Simulation summary

Q: What does PBEsol give for Sn₂Ge₃Si₃ [P3m1]?
A: The formation enthalpy is 0.1 eV per atom.

Task: estimate the optB88-vdW result for GaAlS₃ [Imma].
Answer: formation enthalpy -0.9 eV per atom